Q: What does ωB97X-D3(BJ) give for gaseous SnMe3(SiH3)⁻ (doublet, anion of: trimethyl(silyl)tin) (remark: the ion is at best metastable)?
A: The largest C-Sn-Si angle is 154 degrees.